| formula | symmetry | case | theory | remark | result |
|---|---|---|---|---|---|
| monoclinic Ti3NiSi4 | Pm, No. 6 | - | PET-OMat-S (machine-learned potential) | - | energy of formation -0.5 eV/atom |
| LiLaVO4 | P4/nmm | (100) surface, 5.7 Å film | r2SCAN | - | net moment 0.1 μB/atom |
| β-Li2SO4 | P21/c | (001) surface, 7.9 Å film | PBEsol | - | electron affinity 1.2 eV |
| monoclinic ordered Zr0.5Ti0.5N | Pm, No. 6 | Mo on the Ti site (site 1 of 3), sublattice concentration 1/6 | PBEsol | - | density of states within about 0.4 eV of the Fermi level 0.402 states/eV per atom |
| orthorhombic Ti2Ta2NbVC6 | Amm2, No. 38 | - | r2SCAN+rVV10 | - | density of states within about 0.4 eV of the Fermi level 0.374 states/eV per atom |
| (11-20)-oriented 1H-CaAlSi surface | - | 8.4 Å slab | r2SCAN | - | density of states within about 0.2 eV of the Fermi level 0.475 states/eV per atom |
| rock-salt TlBr | Fm-3m | (001) surface, 16.9 Å film | PBE | - | surface energy 0.1 J/m2 |
| trigonal ordered WS1.5Te0.5 | P-3m1, No. 164 | In on the W site (next to 6 S), 25% In-doped | r2SCAN | doubtful | net spin moment of the cell 0.137 μB; largest spin moment on one atom 0.042 μB |
| MgF2 | Imma | Bi substituting for Mg, 1 in 8 | PBE | - | substitution energy 5.9 eV |
| tetragonal Ga2NAs | P-4m2, No. 115 | neutral Ga-on-As antisite, pure-element reservoirs, 32-atom supercell | PBEsol | - | defect formation energy 1.1 eV |
| trigonal GaAl5N6 | P31m, No. 157 | - | r2SCAN | - | lattice constant a 5.400 Å; lattice constant c 5.018 Å |
| (0001)-oriented ilmenite nickel titanate surface | R-3, No. 148 | 9.0 Å slab | MACE-MPA-0 (machine-learned potential) | - | surface energy 1.3 J/m2 |